Simulation summary

BEEF-vdW predicts that InGaAl4N2As4 (Cm) (remark: doubtful: it includes the strain energy of another functional's geometry) has an energy of mixing from InAl2NAs2 and GaAl2NAs2 in the P3m1 structure of -4.273 meV/atom.